GGA-PBEsol predicts that TiRh2Al3 (Pm) has a resistivity ρ at 300 K of 53.2 micro-ohm cm.

GGA-PBEsol predicts that Ti2Ru3Al (P4/mmm) has a resistivity ρ at 300 K of 9.8 micro-ohm cm.

r²SCAN gives ScHfP2 (P4/mmm) a resistivity ρ at 300 K of 16.8 micro-ohm cm.

GGA-PBEsol predicts that CaPtAl (P4/nmm) has a resistivity ρ at 300 K of 13.9 micro-ohm cm.

GGA-PBEsol gives Ta3Mo4 (R3m) a resistivity ρ at 300 K of 5.8 micro-ohm cm.

GGA-PBEsol gives Ca2Pd2In (Immm) a resistivity ρ at 300 K of 12.8 micro-ohm cm.

GGA-PBEsol gives RuNiSi2 (Cm) a resistivity ρ at 300 K of 46.5 micro-ohm cm.

GGA-PBEsol predicts that BaAgAl (P4/nmm) has a resistivity ρ at 300 K of 95.6 micro-ohm cm.

GGA-PBEsol gives CaLaSi2 (Cmcm) (with the lattice vectors of BaLaSi2) a resistivity ρ at 300 K of 49.7 micro-ohm cm.

GGA-PBEsol predicts that Zr6AlC (R-3) (remark: doubtful) has a resistivity ρ at 300 K of 125.1 micro-ohm cm.

r²SCAN gives Ti4RuCu (P4/mmm) a resistivity ρ at 300 K of 22.9 micro-ohm cm.

GGA-PBEsol gives Sc2IrCu (Fm-3m) a resistivity ρ at 300 K of 13.4 micro-ohm cm.

r²SCAN predicts that PtZnAg2 (P-6m2) has a resistivity ρ at 300 K of 5.6 micro-ohm cm.

r²SCAN gives Ti2Re (P-3m1) a resistivity ρ at 300 K of 21.7 micro-ohm cm.

GGA-PBEsol predicts that SrCu2SiAs (I4mm) (with the lattice vectors of SrPd2SiAs) has a resistivity ρ at 300 K of 24.6 micro-ohm cm.

GGA-PBEsol predicts that ZrTiMoPd (F-43m) has a resistivity ρ at 300 K of 12.3 micro-ohm cm.

r²SCAN predicts that MoRu3 (P6_3/mmc) has a resistivity ρ at 300 K of 22.6 micro-ohm cm.

r²SCAN predicts that HfTaAlC (P-6m2) has a resistivity ρ at 300 K of 28.8 micro-ohm cm.

r²SCAN predicts that ZrNbW4 (F-43m) has a resistivity ρ at 300 K of 14.2 micro-ohm cm.

r²SCAN gives ZrTa3Si2 (Fmm2) a resistivity ρ at 300 K of 33.3 micro-ohm cm.

r²SCAN predicts that Hf4N3 (I4/mmm) (with the lattice vectors of Nb4N3) has a resistivity ρ at 300 K of 35.5 micro-ohm cm.

GGA-PBEsol predicts that Y3Ru2Pt (P4/mmm) (with the lattice vectors of Y3Ru2Ni) has a resistivity ρ at 300 K of 6.8 micro-ohm cm.

GGA-PBEsol predicts that NbNiSi (P-62m) has a resistivity ρ at 300 K of 115.8 micro-ohm cm.

r²SCAN predicts that La2AlSi2 (Immm) has a resistivity ρ at 300 K of 57.7 micro-ohm cm.